DFT results

| Crystal | Space group | Method | Li–neighbour distance averaged over the 4 closest atoms [Å] |
|---|---|---|---|
| NaLi5TePo2 | Imm2 | r²SCAN | 2.924 |